Simulation summary

We ran r2SCAN on a Ga atom (bonded to 5 O; 3.15 Å from the defect) at an O vacancy (charge +2; the missing O was bonded to 2 Ga and 1 Zn; nearest metals Zn at 1.6 Å, Ga at 2.3 Å, Ga at 2.3 Å, Ga at 2.6 Å and Ga at 3.2 Å) in amorphous InGaZnO₄ (remark: not checked against measurements; a learned potential made the glass; without the cell's charged background, about 0.2 eV higher per unit of positive charge; with the core hole its sign may differ) and found that its initial-state Ga 1s binding-energy shift (relative to its element's mean in the defect-free film) is 0.00 eV and its initial-state Ga 1s binding-energy shift (relative to the same atom without the defect) is -0.12 eV.